crystal, case, method, remark, result
t-ZrO2:Al (P42/nmc) with 12.5% Al on the cation sublattice and 3.12% charge-compensating V_O on the O sublattice, "clamped to the polar phase's (001) plane at -2% biaxial strain, in its own lowest orientation, one quasi-random Zr28Al4O62 cell", r²SCAN+rVV10, "the tetragonal cell is distorted, and is tetragonal only on average", average AIM (Bader) charge of Al 2.58 e; average AIM (Bader) charge of Zr 2.68 e; average AIM (Bader) charge of O -1.38 e
"layered hexagonal AlN co-doped with 25 cat% Mg and 12.5 cat% Ta, held flat", "clamped to the wurtzite phase's (0001) plane at -3% biaxial strain, one quasi-random Al30Mg12Ta6N48 cell", r²SCAN+rVV10, -, average AIM (Bader) charge of Al 2.52 e; average AIM (Bader) charge of Ta 2.51 e; average AIM (Bader) charge of Mg 1.69 e; average AIM (Bader) charge of N -2.31 e
B3-type AlN with cation-site occupancies of 12.5% Zn and 12.5% Ge, "stress-free, one quasi-random Al36Zn6Ge6N48 cell", r²SCAN+rVV10, -, average AIM (Bader) charge of Al 2.49 e; average AIM (Bader) charge of Ge 2.05 e; average AIM (Bader) charge of Zn 1.08 e; average AIM (Bader) charge of N -2.26 e
rock salt Al0.67Sc0.33N with Ca on 8.33% of the cation sites and Hf on 8.33% of the cation sites, "stress-free, one quasi-random Al24Sc16Hf4Ca4N48 cell", r²SCAN+rVV10, -, average AIM (Bader) charge of Al 2.51 e; average AIM (Bader) charge of Sc 1.89 e; average AIM (Bader) charge of Ca 1.38 e; average AIM (Bader) charge of Hf 2.38 e; average AIM (Bader) charge of N -2.20 e
"layered hexagonal AlN with Si donors on 6.25% of the cation sublattice and compensating metal-site vacancies on 2.08% of it, flat layers imposed", "clamped to the wurtzite phase's (0001) plane at +3% biaxial strain, one quasi-random Al44Si3N48 cell", r²SCAN+rVV10, -, average AIM (Bader) charge of Al 2.53 e; average AIM (Bader) charge of Si 3.18 e; average AIM (Bader) charge of N -2.52 e